{"compound": "AuCuSn₂", "space_group": "#2", "system": "tin-site gallium (Ga_Sn) (site 3 of 3), 1 in 12", "method": "DFT-r2SCAN", "substitution energy E_sub [eV]": -0.01}
{"compound": "HfIrCoAl(110) surface", "space_group": "#216", "system": "8.7 Å film", "method": "DFT-HSE06", "total magnetic moment per atom [μB/atom]": 0.28}
{"compound": "Zr₂Sb(100) surface", "space_group": "#139", "system": "4.1 Å film", "method": "DFT-r2SCAN", "surface formation energy [J/m^2]": 1.57}
{"compound": "TlCdCrCl6", "space_group": "P312", "system": "(11-20) surface, 13.0 Å film", "method": "optB88-vdW", "total magnetic moment per atom [μB/atom]": 0.33}
{"compound": "In₅NP₄(112̄0) surface", "space_group": "#160", "system": "4.0 Å film", "method": "DFT-r2SCAN", "calculated minimum direct band gap [eV]": 1.989}
{"compound": "Sn₅Ge₇", "space_group": "#115", "system": "germanium-site antimony (Sb_Ge) (site 4 of 4), 1 in 14", "method": "TM", "N(E) within ~0.4 eV of EF [states/eV per atom]": 0.236}
{"compound": "K₄Ta₃BiO₁₂", "space_group": "#229", "system": "neutral missing tantalum atom (V_Ta), 40-atom cell", "method": "MGGAC", "remark": "doubtful: the moment doesn't fit the electron count, so bands are partly filled on this k-mesh", "calculated widest band gap in the vicinity of the Fermi level [eV]": 0.810, "calculated highest occupied to lowest unoccupied eigenvalue gap [eV]": 0.000}
{"compound": "La2Pt3InSi4", "space_group": "P-4m2", "system": "neutral Pt vacancy (5-fold site), 30-atom cell, from the pure elements", "method": "r2SCAN+D3(BJ)", "remark": "doubtful: it includes the strain energy of another functional's geometry", "energy of formation [eV]": 2.91}
{"compound": "V₂Rh₃(010) surface", "space_group": "#71", "system": "5.4 Å film", "method": "DFT-r2SCAN", "N(E) within ~0.2 eV of EF [states/eV per atom]": 1.049, "spin polarisation in the vicinity of the Fermi level [%]": 11.11}
{"compound": "K₃InBr₄", "space_group": "#139", "method": "BEEF-vdW", "hole effective mass mh* harmonically averaged over directions [m0]": 0.477}
{"compound": "InGa6P3As4", "space_group": "R3m", "method": "DFT-HSE06", "calculated widest band gap in the vicinity of the Fermi level [eV]": 1.470, "calculated highest occupied to lowest unoccupied eigenvalue gap [eV]": 1.470}
{"compound": "6H-BaRuO3", "space_group": "P63/mmc", "system": "K substituting for Ba (site 1 of 2), 1 in 6", "method": "r2SCAN+rVV10", "substitution energy E_sub [eV]": 3.22}
{"compound": "KAgReBr₃Cl₃", "space_group": "#1", "method": "DFT-r2SCAN", "V/N [Å³ per atom]": 30.6}
{"compound": "Rb2NaHgF6", "space_group": "I4/m", "system": "(100) surface, 12.3 Å film", "method": "r2SCAN+SOC", "WF [eV]": 7.36}
{"compound": "Ti₄NO", "space_group": "#109", "method": "DFT (LDA)", "remark": "doubtful: it includes the strain energy of another functional's geometry", "E_f [eV/atom]": -1.98}
{"compound": "Sr₅N₂S₂(110) surface", "space_group": "#12", "system": "13.4 Å film", "method": "DFT-HSE06", "electron affinity (EA) [eV]": 2.09}